r²SCAN run on tin incorporated on aluminum, gallium or indium sites at the interface between In₀.₅Al₀.₅P and the In₀.₅Ga₀.₅P(001) substrate, impurity sheet density 1.55×10¹⁴ cm⁻² finished: segregation energy E_seg from the In₀.₅Ga₀.₅P interior = 0.03 eV, segregation energy E_seg from the In₀.₅Al₀.₅P interior = 0.00 eV, ΔE for solute transfer (bulk In₀.₅Ga₀.₅P → bulk In₀.₅Al₀.₅P) = 0.03 eV